DFT results

Formula  Space group  Functional  Remark  Result
NaYSi$_2$O$_8$H$_4$  P1  r²SCAN+rVV10  -  mean atomic volume 9 Å³ per atom
VCoRb$_2$S$_4$  Fddd  r²SCAN+rVV10  the magnetic order is undecided  maximum local moment m$_{max}$ 1.92 Bohr magnetons; saturation magnetization 0.00 T; E(lowest non-FM order) − E(FM) -0.5 meV per magnetic atom